First-principles data

Ba2V2Se2OF2 (space group I4/mmm) / DFT-r2SCAN (remark: not the ground state; without LO-TO splitting) / highest zone-center phonon frequency 353 cm-1
ordered Sn0.25Ge1.75C (space group P3m1) / PET-MAD-S 1.6 (machine-learned potential) / shear modulus (Hill average) 73.13 GPa / Young's modulus (Hill average) 180.7 GPa / elastic constant C11 202.2 GPa / elastic constant C12 60.11 GPa / elastic constant C13 58.85 GPa / elastic constant C33 271.8 GPa
ordered Ge0.5Si0.5C (space group P-4m2), P = 2.5 GPa / DFT-r2SCAN / lattice constant a 3.144 Å / lattice constant c 4.439 Å / density 4.719 g/cm³ / mean distance to the nearest neighbour 1.907 Å / shortest distance from Ge to its first shell of neighbours 1.961 Å / longest distance from Ge to its first shell of neighbours 1.961 Å
TaW3C2N2 (space group P3m1) / PET-OMAD-S (machine-learned potential) / elastic constant C44 265.7 GPa / Poisson's ratio (Hill average) 0.247 / longitudinal speed of sound in a polycrystal 6.434 km/s / transverse speed of sound in a polycrystal 3.729 km/s / elastic Debye temperature 564.9 K
Zr5NbAu2 (space group P-4m2) / DFT-PBEsol / formation energy -0.36 eV/atom
Ti2SiSb3 (space group P-4m2) / DFT-PBEsol / lowest optical phonon at the zone centre (negative if imaginary) 93.08 cm⁻¹ / resistivity from phonons at 300 K (in the basal plane) 25.23 μΩ cm / resistivity from phonons at 300 K (along c) 125.5 μΩ cm / electron-phonon coupling constant λ 0.270 / electrons' mean free path at 300 K 7.869 nm
BaSnTeO6 (space group P-6c2) / vdW-DF2 / elastic constant C13 40.55 GPa / elastic constant C33 92.39 GPa / elastic constant C44 26.72 GPa / Poisson's ratio (Hill average) 0.310 / longitudinal speed of sound in a polycrystal 4.883 km/s / transverse speed of sound in a polycrystal 2.564 km/s
CuIn2Cl4 (space group C2/m) / rVV10 / lowest optical phonon at the zone centre (negative if imaginary) -29.33 cm⁻¹